Computed values

AgGaLa₂ (space group #123) by r²SCAN → log moment slope with log volume -0.50, hydrostatic bulk modulus 54.0 GPa
AsBaIn₂ (space group #99) by r2SCAN+rVV10 → permittivity at 633 nm (ε1) 9.8, permittivity at 633 nm (ε2) 15
Br₆Mn₂Pb (space group #12) by HSE06 → calculated band gap 3.72 eV
AsP₂Rb₂ (space group #69) by r2SCAN+rVV10 → mean Bader basin volume (Rb) 29.7 Å³, mean Bader basin volume (As) 36.2 Å³, mean Bader basin volume (P) 32.5 Å³